DFT results

Mn2VS4 (Cm)
functional: r2SCAN+rVV10
density: 3.99 g/cm³
energy above competing phases: 28 meV/atom
cohesive energy: 4.52 eV/atom
states at Fermi level: 0.32 per eV per atom

LaAlTcO5 (C2/c), (100) surface
functional: r2SCAN
surface energy: 1.07 J/m2